{"formula": "OH-terminated α-cristobalite SiO₂(101) bearing 4.9 single Si–OH groups per square nanometer", "case": "Sn atom (bonded to 2 Cl, and to O of the surface) of intact adsorbed SnCl2, at a coverage of 0.61/nm²", "xc": "r²SCAN ΔSCF on r²SCAN+rVV10 geometries", "remark": "its lab check passed, but had no case like this; its calibration, in a metal, may not carry over", "core-level Sn 3d5/2 binding energy (from the vacuum level of the adsorbate-free surface, calibrated to one measured line) [eV]": 493.20}
{"formula": "Ir(111) with one fcc-bound O atom per four top-layer Ir atoms (2×2 periodicity)", "case": "Sn atom (in ClSn; bonded to Cl, and to 3 Ir of the surface) of reacted SnCl4 (split into ClSn (on Ir) and 3 × Cl (on Ir)), at a coverage of 0.98/nm²", "xc": "PBEsol ΔSCF on r²SCAN+rVV10 geometries", "remark": "its lab check passed, but had no case like this; its calibration, in a metal, may not carry over; other products may be lower", "core-level Sn 3d5/2 binding energy (from the Fermi level, calibrated to one measured line) [eV]": 485.51}
{"formula": "hydroxylated rutile SnO₂(110) slab, 4.7 terminal OH and 4.7 μ-OH per nm²", "case": "surface Sn atom (bonded to 5 O, and to O of the adsorbate; 1.9 Å below the adsorbate-free surface's top heavy atom) beside the adsorbed product of the step OH* + EtOH → OEt* + H2O, at a coverage of 0.78/nm²", "xc": "HSE06 ΔSCF on r²SCAN+rVV10 geometries", "remark": "its lab check passed, but had no case like this; its calibration, in a metal, may not carry over; the product may have lower forms", "core-level Sn 3d5/2 binding energy (from the vacuum level of the adsorbate-free surface, calibrated to one measured line) [eV]": 492.29}
{"formula": "bare cubic TaN(100), distorted", "case": "Sn atom (in ClSn; bonded to Cl, and to Ta of the surface) of reacted SnCl4 (split into Cl2Sn (on Ta) and 2 × Cl (on Ta)), coverage 0.65 per nm²", "xc": "r²SCAN ΔSCF on r²SCAN+rVV10 geometries", "remark": "its lab check passed, but had no case like this; the thin slab distorts; the surface is metastable, as it has a lower form; the slab is probably too thin, so it may be 0.4 eV off; its calibration, in a metal, may not carry over; other products may be lower", "core-level Sn 3d5/2 binding energy (from the Fermi level, calibrated to one measured line) [eV]": 485.67}
{"formula": "hydroxylated (0001) slab of wurtzite ZnO (bridging OH: 5.6 nm⁻²)", "case": "Sn atom (in C3H9Sn; bonded to 3 C, and to O of the surface) of the adsorbed product of the step O-H* + SnMe4 → O-SnMe3* + CH4, at a coverage of 0.92/nm²", "xc": "r²SCAN ΔSCF on r²SCAN+rVV10 geometries", "remark": "its lab check passed, but had no case like this; the slab has an unscreened polarization field; the slab's own field lowers the top's lines by roughly 0.2 eV against the substrate's; its calibration, in a metal, may not carry over; the product may have lower forms", "core-level Sn 3d5/2 binding energy (from the vacuum level of the adsorbate-free surface, calibrated to one measured line) [eV]": 489.91}